## KScZr2O6 (Amm2)
DFT-PBE results
formation energy: -3.06 eV atom⁻¹